First-principles data

KRhF6 (R-3), at 20 GPa by WC → density of states within about 0.2 eV of the Fermi level 0.625 states/eV per atom, spin polarisation near the Fermi level -99.06 %, largest spin moment on one atom 1.139 μB
cubic MoAl (Fd-3m) by LDA → density of states within about 0.2 eV of the Fermi level 0.278 states/eV per atom
SrRuRhSi2 (I-4m2) by LDA → density of states within about 0.2 eV of the Fermi level 0.429 states/eV per atom
hexagonal WNbS2Se2 (P-6m2) by optB88-vdW → density of states within about 0.2 eV of the Fermi level 0.473 states/eV per atom
tetragonal BaNa2Y (P4/mmm) by HSE06 (remark: doubtful: it relaxed to a cell whose proportions differ from the given one's by over 8%) → density of states within about 0.2 eV of the Fermi level 1.028 states/eV per atom, mean Fermi velocity 2.811 10⁵ m/s
monoclinic Nb3RuCN3 (Pm) by r2SCAN+SOC → density of states within about 0.2 eV of the Fermi level 0.360 states/eV per atom
tetragonal ZrHf2W (P4/mmm) by MS-PBEl → density of states within about 0.2 eV of the Fermi level 1.382 states/eV per atom, mean Fermi velocity 3.894 10⁵ m/s
tetragonal ScNb2Al (P4/mmm) by optB86b-vdW (remark: doubtful: the average over energy may be far from the value at the Fermi level itself, and can even change the other way) → density of states within about 0.2 eV of the Fermi level 0.760 states/eV per atom
tetragonal SrCa4Mg (P4/mmm) by LDA → density of states within about 0.2 eV of the Fermi level 1.242 states/eV per atom
rhombohedral Ge2InSbSe5 (R3m), fixed Ge2BiSbSe5 cell by optB86b-vdW → density of states within about 0.2 eV of the Fermi level 0.149 states/eV per atom
cubic LaYGaZn (F-43m) by HSE12 → density of states within about 0.2 eV of the Fermi level 0.473 states/eV per atom, mean Fermi velocity 4.871 10⁵ m/s, shear modulus (Hill average) 40.23 GPa, Young's modulus (Hill average) 98.47 GPa, elastic constant C11 94.47 GPa, elastic constant C12 41.95 GPa
B2 PdCu (Pm-3m), at 4 GPa by r²SCAN → density of states within about 0.2 eV of the Fermi level 0.807 states/eV per atom, mean Fermi velocity 3.503 10⁵ m/s
LuZrZnCd (I4/mmm) by PBEsol → density of states within about 0.2 eV of the Fermi level 0.945 states/eV per atom, shear modulus (Hill average) 26.52 GPa, Young's modulus (Hill average) 72.38 GPa, elastic constant C11 144.1 GPa, elastic constant C12 37.81 GPa, elastic constant C13 85.30 GPa
monoclinic Si7C (Cm) by vdW-DF3-opt2 → density of states within about 0.2 eV of the Fermi level 0.097 states/eV per atom
rhombohedral SrBa2Zn2Ga2 (R-3m) by optB88-vdW → density of states within about 0.2 eV of the Fermi level 0.850 states/eV per atom
tetragonal NbCu2Zn3 (P4/mmm) by AM05 → density of states within about 0.2 eV of the Fermi level 0.367 states/eV per atom
CrB-type ZrSi, uniaxial strain ε = +1.2% along [010] by LDA → density of states within about 0.2 eV of the Fermi level 0.293 states/eV per atom, mean Fermi velocity 4.870 10⁵ m/s
tetragonal Ba2Cd2P2O (I4/mmm) by WC → density of states within about 0.2 eV of the Fermi level 0.121 states/eV per atom
Zr2MoCu (P4/mmm) by PBEsol → density of states within about 0.2 eV of the Fermi level 0.873 states/eV per atom, mean Fermi velocity 3.664 10⁵ m/s, shear modulus (Hill average) 44.06 GPa, Young's modulus (Hill average) 119.6 GPa, elastic constant C11 226.8 GPa, elastic constant C12 118.1 GPa
rhombohedral Bi (R-3m), biaxial ε_∥ = -1.6%, (11-20) plane by PBEsol → density of states within about 0.2 eV of the Fermi level 0.094 states/eV per atom, energy relative to the unstrained cell 3.977 meV/atom, mean in-plane stress, positive in tension -1.232 GPa
monoclinic Ta2VCo2Ni (C2/m) by optB88-vdW → density of states within about 0.2 eV of the Fermi level 1.111 states/eV per atom
rhombohedral Cd2InN (R-3m) by HSE06 → density of states within about 0.2 eV of the Fermi level 0.249 states/eV per atom, mean Fermi velocity 6.786 10⁵ m/s
hexagonal Pd2AuZn6 (P-62m) by vdW-DF3-opt2 → density of states within about 0.2 eV of the Fermi level 0.305 states/eV per atom
ScRuNiZn (Pmmm) by rSCAN → density of states within about 0.2 eV of the Fermi level 0.453 states/eV per atom, mean Fermi velocity 4.501 10⁵ m/s